At the HISS level, N_O in amorphous In-Ga oxide (In:Ga = 2:1) (oxygen position formerly bound to one gallium (1.83 Å) and two indium atoms (2.11, 2.19 Å)) (remark: a learned potential made the glass; not checked against measurements, and a related check on crystals missed; one site in one model) shows a (-1/+1) thermodynamic transition level below the conduction band edge of 1.05 eV and a (-1/+1) thermodynamic transition level above the valence band edge of 2.39 eV.
At the DD-PBE0 on HSE06 geometries level, the B_Si-N_O complex in α-quartz SiO2 (P3_221) (charge -1, spin 1/2, about C1 symmetry, nucleus: B with 3 O at 1.47 Å and 1 N at 1.53 Å, part of the defect, 1.53 Å from the atom with the most spin) shows an a_iso(¹¹B) of -24.3 MHz, a ¹¹B anisotropic hyperfine constant b (A∥ = a + 2b) of 2.94 MHz, an e²qQ/h for ¹¹B of -0.59 MHz and an atomic spin population (Voronoi partitioning) of -0.004 electrons.